DFT results

PET-MAD-S 1.6 (machine-learned potential) run on HgGa4P4Se (R3m) (remark: without LO-TO splitting) finished: highest optical phonon frequency at Γ = 374 cm-1